Simulation summary

## Zr$_2$BrCl$_3$ in P$\bar{6}$m2
r2SCAN+rVV10 results
m$_h$ (∥ ab): 0.46 m_e

## Cu$_4$FeS$_4$ in I$\bar{4}$2m
r2SCAN meta-GGA results
volume per atom: 16.6 Å³/atom

## Sr3YAl8 in R3m
r2SCAN meta-GGA results
yttrium 4d occupation number per atom: 2.2
normalized first moment of the occupied Y 4d projected density of states about E$_F$: -1.78 eV
aluminum 3p occupation number per atom: 2.4
normalized first moment of the occupied Al 3p projected density of states about E$_F$: -2.64 eV

## Rb$_2$CeTe$_3$O$_{12}$ in R$\bar{3}$m
r2SCAN meta-GGA results
rubidium 4p occupation number per atom: 6.0
DOS-weighted average of E − E$_{VBM}$ over occupied Rb 4p states: -8.91 eV
cerium 5d occupation number per atom: 1.5
DOS-weighted average of E − E$_{VBM}$ over occupied Ce 5d states: -2.85 eV
cerium 4f occupation number per atom: 0.9
DOS-weighted average of E − E$_{VBM}$ over occupied Ce 4f states: -1.21 eV

## Y$_2$Cr$_2$O$_7$ in C2/m
HSE06 hybrid DFT results
max abs(m) in Cr atomic spheres: 1.53 μB

## CoB2O4 in C2/c
r2SCAN+U results
Neel temperature: 30 K
mean-field transition temperature T$_{MF}$: 45 K
Weiss temperature: 1.8 K
bandwidth of spin-wave excitations: 12 meV
maximum spin-wave velocity: 2.8 km s⁻¹
smallest spin wave velocity: 1.3 km s⁻¹

## Rh5Zn2SiB2 in P4/mbm
r2SCAN meta-GGA results
mean ε2 over 800–2500 nm (interband only, no Drude term): 32

## Zr$_2$PdPtCu$_2$In$_2$ in P$\bar{4}$m2
r2SCAN meta-GGA results
reflectance at 450 nm: 42 %
reflectance at 550 nm: 42 %
reflectance at 633 nm: 47 %
reflectance at 650 nm: 50 %

## Y2IrAuAl4 in No. 38
r2SCAN meta-GGA results
Re(ε) at 633 nm: -0.85
absorptive part ε$_2$ of the complex permittivity for 633 nm light: 25

## K$_3$LiNiO$_4$ in C2/c
r2SCAN+U results
Curie point T$_c$: 11 K
mean-field transition temperature T$_{MF}$: 26 K
Weiss temperature: 26 K
bandwidth of spin-wave excitations: 13 meV
stiffness constant D in the magnon dispersion E = Dq²: 13 meV Å²
micromagnetic exchange stiffness: 0.08 pJ/m

## YAgAu2Ga2 in P-3m1
r2SCAN meta-GGA results
Re(ε) at 633 nm: -9.2
absorptive part ε$_2$ of the complex permittivity for 633 nm light: 12

## Na$_2$SrThCl$_8$ in P2/m
r2SCAN+rVV10 results
volume per atom: 29.3 Å³/atom

## Cs$_2$CdZnCl$_6$ in Fm$\bar{3}$m
HSE06 hybrid DFT results
calculated band gap E$_g$: 3.13 eV

## La$_2$SeS in P4/mmm
r2SCAN+rVV10 results
plasma frequency: 5.58 eV
root mean square (RMS) electron velocity on the Fermi surface: 7.13 ×10⁵ m/s
ρλ: 12.1 ×10⁻¹⁶ Ω m²
smallest principal plasma frequency: 5.52 eV
ω$_p$,max: 5.68 eV
ρλ product along the best axis: 11.9 ×10⁻¹⁶ Ω m²

## Ag$_2$Au$_4$Zn in Cmmm
r2SCAN meta-GGA results
volume per atom: 17.2 Å³/atom

## RbYMgBr6 in P-31c
r2SCAN+rVV10 results
rubidium 4p occupation number per atom: 6.0
DOS-weighted average of E − E$_{VBM}$ over occupied Rb 4p states: -8.74 eV
yttrium 4d occupation number per atom: 1.6
bromine 4p occupation number per atom: 5.6
DOS-weighted average of E − E$_{VBM}$ over occupied Br 4p states: -1.04 eV